Calculated properties

At the PBEsol level, Ga on the Si site (8-fold site) in LaRh6Si4 (space group #187) (1 of 12 replaced) shows an energy of substitution of 0.83 eV.
According to BLYP, P on the Se site (next to 1 Ca and 3 Mo) in CaMo6Se8 (space group #148) (1 of 16 replaced) (remark: doubtful: it includes the strain energy of another functional's geometry) has an energy of substitution of 0.97 eV.
At the optB88-vdW level, I on the Se site in tetradymite-type Bi2Te2Se (space group #166) (1 of 7 replaced) (remark: doubtful: it includes the strain energy of another functional's geometry) shows an energy of substitution of 0.13 eV.
According to HSE06, Ta substituting for Hf in HfPd2Ag (space group P4/mmm) (1 in 8) (remark: doubtful) has an energy of substitution of 1.71 eV.
At the r2SCAN+D3(BJ) level, Si on the Ga site in In5GaSe3S3 (space group #156) (1 of 4 replaced) shows an energy of substitution of 1.96 eV.
At the PBEsol level, Ge on the Ga site in Mg2PtGaO6 (space group #146) (1 of 4 replaced) shows an energy of substitution of -0.55 eV.
According to r²SCAN, Ge on the As site (site 1 of 2) in Al3PAs2 (space group #186) (1 of 16 replaced) has an energy of substitution of 2.10 eV.
At the LDA level, P on the O site (next to 2 Pb) in K2PbO3 (space group #36) (1 of 18 replaced) (remark: doubtful: it includes the strain energy of another functional's geometry) shows an energy of substitution of 5.01 eV.
At the MS1 level, Ce on the Ti site in 1T-TiS2 (1 of 9 replaced) (remark: doubtful: it includes the strain energy of another functional's geometry) shows an energy of substitution of -0.35 eV.
At the PBEsol level, O substituting for F in LuF3 (space group Pm-3m) (1 in 24) shows an energy of substitution of 4.27 eV.
At the MS-B86bl level, Zr substituting for Ta in Ca2LaTaO6 (space group R-3) (1 in 7) (remark: doubtful: it includes the strain energy of another functional's geometry) shows an energy of substitution of 1.34 eV.
At the PBEsol level, Ga on the Pb site in Pb2Ti3O8 (space group #2) (1 of 4 replaced) shows an energy of substitution of 0.32 eV.
According to WC, Pb on the Cu site in CaCu2O3 (space group #59) (1 of 16 replaced) (remark: doubtful: it includes the strain energy of another functional's geometry) has an energy of substitution of 0.11 eV.
At the rev-vdW-DF2 level, Ir on the Mo site in 2H-MoTe2 (space group #194) (1 of 8 replaced) shows an energy of substitution of 1.57 eV.
According to r2SCAN+D3(BJ), Cd on the As site (site 1 of 3) in ScAs3S6 (space group #11) (1 of 12 replaced) has an energy of substitution of -0.65 eV.
At the PET-OMat-S (machine-learned potential) level, Cr substituting for V (site 2 of 3) in V3RuNi3Si5 (space group R3m) (1 in 9) shows an energy of substitution of 0.19 eV.
According to HSE06, P on the Sb site in pyrochlore Ca2Sb2O7 (1 of 8 replaced) (remark: doubtful: it includes the strain energy of another functional's geometry) has an energy of substitution of -0.34 eV.
According to PBEsol, Mo substituting for Pd in PdIn (space group Pm-3m) (1 in 16) has an energy of substitution of 2.01 eV.
At the HSE06 level, Rh on the Cu site in chalcopyrite CuBS2 (1 of 8 replaced) (remark: doubtful: it includes the strain energy of another functional's geometry) shows an energy of substitution of 1.10 eV.
At the r2SCAN+rVV10 level, Zr on the Sc site (next to 1 As, 3 P and 2 S) in Sc6As2P3S (space group #2) (1 of 18 replaced) (remark: doubtful: it includes the strain energy of another functional's geometry) shows an energy of substitution of 0.69 eV.
At the r2SCAN+D3(BJ) level, I on the Se site in LiAgGa2Se4 (space group #82) (1 of 20 replaced) shows an energy of substitution of 1.72 eV.
According to r2SCAN+rVV10, Si on the Zn site (site 2 of 5) in ZnS (space group #8) (1 of 15 replaced) has an energy of substitution of 3.30 eV.
According to r²SCAN, Ta on the Nb site (7-fold site) in Nb3B4 (space group #12) (1 of 15 replaced) has an energy of substitution of -0.02 eV.
At the r²SCAN level, Li on the Si site in Zr2Si (space group #140) (1 of 8 replaced) shows an energy of substitution of 3.51 eV.
At the N12 level, Nb substituting for Sc in Sc4RuIr3 (space group I4/mmm) (1 in 16) (remark: doubtful: it includes the strain energy of another functional's geometry) shows an energy of substitution of 0.64 eV.
At the HSE06 level, Au substituting for Ni in La4Pt3Ni (space group Pmm2) (1 in 4) (remark: doubtful: it includes the strain energy of another functional's geometry) shows an energy of substitution of -0.99 eV.
At the PET-OMat-S (machine-learned potential) level, Hg on the In site in NbMn4In (space group #216) (1 of 4 replaced) shows an energy of substitution of 0.84 eV.
At the HSE06 level, Sn on the Sb site in Zr5Ga2Sb (space group #69) (1 of 4 replaced) shows an energy of substitution of 0.84 eV.
At the HSE06 level, Al on the Ge site in FeGaGe (space group #70) (1 of 12 replaced) (remark: doubtful: it includes the strain energy of another functional's geometry) shows an energy of substitution of -0.46 eV.
At the OFR2 level, O substituting for N (site 6 of 8) in Zn3Al2Si3N8 (space group Pm) (1 in 16) (remark: doubtful: it includes the strain energy of another functional's geometry) shows an energy of substitution of -0.84 eV.
At the r²SCAN level, Sb on the Te site in Ag2HgGeS2Te2 (space group #42) (1 of 8 replaced) (remark: doubtful: it includes the strain energy of another functional's geometry) shows an energy of substitution of 0.69 eV.
According to HSE06, Cr on the Cu site (site 1 of 2) in Cu3SbS4 (space group #31) (1 of 12 replaced) (remark: doubtful: the cell isn't fully relaxed) has an energy of substitution of 2.03 eV.